Simulation summary

According to PBEsol, the I1 stacking fault on (0 0 0 1) with displacement vector 1/6[2 0 -2 3] in hcp Ru (remark: not checked against measurements) has a stacking fault energy of 0.357 J/m². According to transition-state theory on r2SCAN+rVV10, a single molybdenum adatom on Cu(100) whose surface layer is a quarter Ag (remark: not checked against measurements; the search for paths was incomplete; the adatom is metastable, as it's lower once it enters or rearranges the surface; a saddle lies slightly off the traced path; the added element's arrangement is assumed; the prefactor is assumed, and may be tenfold off) has a rate per path of exchange with a surface atom (25 °C) of 8.9 s⁻¹, a rate per path of exchange with a surface atom (100 °C) of 1900 s⁻¹, a rate per path of exchange with a surface atom (250 °C) of 860000 s⁻¹ and a rate per path of exchange with a surface atom (400 °C) of 2.5e+07 s⁻¹. According to r²SCAN, Cr at an interstitial site in Ta3N5 in Cmcm (remark: a lower state may be missing) has a local moment on the Cr atom (charge +3, in its PAW sphere) of 2.60 μB, a local moment on the Cr atom (charge +2, in its PAW sphere) of 3.16 μB and a local moment on the Cr atom (charge +1, in its PAW sphere) of 2.70 μB. At the r²SCAN level, N incorporated on the O sublattice next to a Ga monovacancy in monoclinic Ga2O3 (charge +3, at a 4-fold site of Ga and a 3-fold site of O, C1 but nearly Cs symmetry, local vibrational mode: the 3rd highest of 3, mostly of atoms other than the defect's N) (remark: its lab check passed, but had no case like this; the defect's name may not fit its relaxed structure) shows a harmonic wavenumber of 918 cm-1 and a harmonic wavenumber (¹⁵N in place of ¹⁴N at the defect's N) of 916 cm-1. According to PBE0-D3(BJ)//ωB97X-D3(BJ), the gas-phase dissociative electron attachment e⁻ + CH3I → CH2I + H⁻ (remark: not checked against measurements) has a thermochemical threshold energy at 0 K of 3.56 eV. According to RPBE on rescaled rev-vdW-DF2 geometries, a single Ge_Si defect 2.5 Å beneath the Si-terminated t-WSi2(112) surface (remark: the same calculation in rev-vdW-DF2 missed its lab check on pure metals) has a substitution energy (Ge taken from solid Ge, Si returned to solid Si) of 0.87 eV and a segregation energy (from the like site 4.4 Å deep, negative if this site is favored) of 0.13 eV. According to ωB97M-V/SMD//B3LYP-D4, the aqueous cleavage of the Si-Si bond of SiH(OH)-Si on an edge of a ten-atom cage cut from silicon and capped with H, as on a (100) face (a cluster model of silicon) by HF2⁻ (3 further explicit waters, etchant at 1 mol/L, associative path) (remark: this method missed its lab check; the vibrations don't confirm a saddle) has a gas-phase electronic part of the Gibbs energy barrier at 25 °C of -130.6 kJ/mol, a continuum solvation part of the Gibbs energy barrier at 25 °C of 122.4 kJ/mol, a zero-point part of the Gibbs energy barrier at 25 °C of 7.2 kJ/mol, a thermal enthalpy part of the Gibbs energy barrier at 25 °C of 0.3 kJ/mol and an entropic (-TΔS) part of the Gibbs energy barrier at 25 °C of 52.0 kJ/mol. According to PBEsol + a Boltzmann size-effect model, CaCo2Si2 in I4/mmm (no grain boundaries, completely diffuse surface scattering, orientation average) (remark: not checked against measurements; its bulk resistivity comes from a calculation that missed its lab check) has a thin-film resistivity at 295 K (5 nm thick) of 26.5 μΩ cm, a thin-film resistivity at 295 K (10 nm thick) of 19.6 μΩ cm, a thin-film resistivity at 295 K (20 nm thick) of 15.8 μΩ cm and a thin-film resistivity at 295 K (50 nm thick) of 13.4 μΩ cm.